First-principles data

According to DFT (r2SCAN), ZnBe2N2 [P63mc] has a density ρ of 4.53 g/cm³, a decomposition energy ΔEd (compound minus competing phases) of 49 meV atom⁻¹ and a cohesive energy per atom of 4.50 eV atom⁻¹.